DFT results

Task: estimate the HSE06 result for Ba$_4$Pb$_3$TiO$_{12}$ (No. 167).
Answer: net magnetic moment 0.00 μB/atom

Task: estimate the r2SCAN result for V2W (P-3m1).
Answer: net magnetic moment 0.12 μB/atom

Q: What does RPBE give for TaPt$_4$Zn$_3$ (No. 123) (remark: +0.78 eV on another face)?
A: The adsorption energy of O by RPBE is -1.46 eV.

Task: estimate the r2SCAN result for Nb3MoCo2Ni2Si4 (Pm).
Answer: formation energy -0.65 eV/atom

Task: estimate the r2SCAN result for TaIrGe (No. 62).
Answer: formation energy -0.49 eV/atom

Q: What does r2SCAN give for Ca4IrO6 (R-3c)?
A: The density is 5.32 g/cm³, the energy above competing phases is 30 meV/atom and the cohesive energy is 5.55 eV/atom.

Task: estimate the HSE06 result for PbMn$_{13}$SeS$_{13}$ (No. 146).
Answer: net magnetic moment 0.00 μB/atom

Task: estimate the MS2 result for CuBe$_5$ (No. 216).
Answer: formation energy -0.07 eV/atom